DFT results

## scandium zirconium carbide Sc₃Zr₆C₈ (space group R3, no. 146)
r2SCAN meta-GGA results
max. atomic moment: 0.03 μB
spontaneous magnetization: 0.04 T
absolute spin polarisation at the Fermi level: 50 %

## Ba₄Mn₃CrS₈O₃₂ (space group C2, no. 5)
r2SCAN+U results
remark: the magnetic order is undecided
max. atomic moment: 4.28 μB
spontaneous magnetization: 0.02 T
FM stabilisation energy against the most favourable competing order: -1 meV per magnetic atom

## Sn₅In₂Ru₈Ta₃BaCs (space group Pmm2, no. 25)
r2SCAN+rVV10 results
remark: the magnetic order is undecided
max. atomic moment: 0.07 μB
spontaneous magnetization: 0.02 T
absolute spin polarisation at the Fermi level: 25 %

## SrCoGe2 (space group Cmcm)
r2SCAN meta-GGA results
max. atomic moment: 0.73 μB
spontaneous magnetization: 0.00 T
absolute spin polarisation at the Fermi level: 0.00 %
FM stabilisation energy against the most favourable competing order: -8 meV per magnetic atom

## copper magnesium cadmium oxide CuMg₁₄CdO₁₆ (space group Pmmm, no. 47)
r2SCAN+U results
max. atomic moment: 0.66 μB
spontaneous magnetization: 0.00 T
FM stabilisation energy against the most favourable competing order: -32 meV per magnetic atom

## barium gadolinium nickel silicide BaGdNi₄Si₄ (space group P4/mmm, no. 123)
r2SCAN meta-GGA results
max. atomic moment: 7.15 μB
spontaneous magnetization: 0.00 T
absolute spin polarisation at the Fermi level: 0.00 %
FM stabilisation energy against the most favourable competing order: -11 meV per magnetic atom

## potassium yttrium manganese oxide KYMnO₄ (space group Pbcm, no. 57)
r2SCAN meta-GGA results
remark: the magnetic order is undecided
max. atomic moment: 2.27 μB
spontaneous magnetization: 0.39 T
FM stabilisation energy against the most favourable competing order: 0.0 meV per magnetic atom

## GdB2C2 (space group P4/mbm)
r2SCAN meta-GGA results
max. atomic moment: 6.97 μB
spontaneous magnetization: 0.00 T
absolute spin polarisation at the Fermi level: 0.00 %
FM stabilisation energy against the most favourable competing order: -6 meV per magnetic atom